HSE06 run on Nb3AgO8 [#72], Sr substitutional on Ag (remark: further charges may be stable) finished: E(+/0) - E_VBM = 3.04 eV, E_CBM - E(+/0) = 0.00 eV
r2SCAN+rVV10 with HSE06 band edges run on CdAlAsSe [R3m], As vacancy (remark: further charges may be stable) finished: E(3+/+) - E_VBM = 0.35 eV, E_CBM - E(3+/+) = 1.66 eV, E(+/0) - E_VBM = 1.13 eV, E_CBM - E(+/0) = 0.88 eV, E(0/−) - E_VBM = 1.46 eV, E_CBM - E(0/−) = 0.55 eV
DD-RSH-CAM run on Bi6HfO16P2 [#5], interstitial Hf (remark: further charges may be stable) finished: E(5+/4+) - E_VBM = 1.17 eV, E_CBM - E(5+/4+) = 3.80 eV, E(4+/2+) - E_VBM = 2.59 eV, E_CBM - E(4+/2+) = 2.38 eV, E(2+/+) - E_VBM = 4.38 eV, E_CBM - E(2+/+) = 0.60 eV
DD-RSH-CAM run on thorium nitride iodide (ThNI) [#129], C substitutional on N (remark: further charges may be stable) finished: E(3+/−) - E_VBM = 1.85 eV, E_CBM - E(3+/−) = 2.44 eV
DD-RSH-CAM run on ordered Mg0.5Zn0.5SnAs2 [#82], Zn vacancy defect finished: E(0/2−) - E_VBM = 0.48 eV, E_CBM - E(0/2−) = 0.63 eV
HSE06 run on BaSiP2O8 [#12], C substitutional on O, 8j site at (0.02, 0.25, 0.33) (remark: further charges may be stable) finished: E(4+/2+) - E_VBM = 1.15 eV, E_CBM - E(4+/2+) = 6.24 eV, E(2+/0) - E_VBM = 2.85 eV, E_CBM - E(2+/0) = 4.55 eV, E(0/−) - E_VBM = 3.86 eV, E_CBM - E(0/−) = 3.53 eV
r2SCAN with HSE06 band edges run on Al4SiC4 [#186], antisite Al on the Si sublattice finished: E(0/−) - E_VBM = 0.10 eV, E_CBM - E(0/−) = 1.84 eV
HSE06 run on ordered Mg0.5Hg0.25Zn0.25S [#121], antisite Mg on the Zn sublattice (remark: further charges may be stable) finished: E(2+/0) - E_VBM = 0.18 eV, E_CBM - E(2+/0) = 2.61 eV